- Lu$_{2}$ScAlO$_{6}$ (I4/m), external pressure of 8 GPa: CHGNet 0.3.0 (machine-learned potential) volume 10.6 Å³ per atom